{"compound": "LiScTe4(001)", "space_group": "#14", "system": "film thickness 7.0 Å", "method": "GGA-PBE", "remark": "doubtful: it includes the strain energy of another functional's geometry", "surface energy per unit area [J/m²]": 0.14}
{"compound": "CoAl2", "space_group": "P2/m", "system": "(001) surface, 19.0 Å film", "method": "RPBE", "remark": "doubtful: it includes the strain energy of another functional's geometry", "surface energy per unit area [J/m²]": 1.61}
{"compound": "CdF4Sr(11-20)", "space_group": "#166", "system": "film thickness 5.9 Å", "method": "LDA", "surface energy per unit area [J/m²]": 0.80}
{"compound": "Cu4Ni(100)", "space_group": "#12", "system": "film thickness 7.1 Å", "method": "PW91", "remark": "doubtful: it includes the strain energy of another functional's geometry", "surface energy per unit area [J/m²]": 2.05}
{"compound": "PVZr(001)", "space_group": "#62", "system": "film thickness 7.8 Å", "method": "r²SCAN", "remark": "doubtful: it includes the strain energy of another functional's geometry", "surface energy per unit area [J/m²]": 2.39}
{"compound": "RbScO2", "space_group": "R-3m", "system": "(11-20) surface, 9.6 Å film", "method": "LDA", "surface energy per unit area [J/m²]": 1.02}
{"compound": "HfO8TiW2(010)", "space_group": "#65", "system": "film thickness 10.3 Å", "method": "PET-MAD-S 1.6 (machine-learned potential)", "surface energy per unit area [J/m²]": 1.24}
{"compound": "Fe2Mn(010)", "space_group": "#65", "system": "film thickness 4.0 Å", "method": "PET-OMat-S (machine-learned potential)", "surface energy per unit area [J/m²]": 2.44}
{"compound": "alpha-lithium metaaluminate(11-20)", "space_group": "#166", "system": "film thickness 5.7 Å", "method": "PBE+D3(BJ)", "remark": "doubtful: it includes the strain energy of another functional's geometry", "surface energy per unit area [J/m²]": 2.34}
{"compound": "CNNb2(100)", "space_group": "#44", "system": "film thickness 6.0 Å", "method": "PET-OMat-S (machine-learned potential)", "surface energy per unit area [J/m²]": 2.63}
{"compound": "As3Mg2Sn2(11-20)", "space_group": "#160", "system": "film thickness 4.0 Å", "method": "GGA-PBE", "surface energy per unit area [J/m²]": 0.34}
{"compound": "zinc blende BiTl(110)", "system": "film thickness 4.8 Å", "method": "rVV10", "remark": "doubtful: it includes the strain energy of another functional's geometry", "surface energy per unit area [J/m²]": 0.29}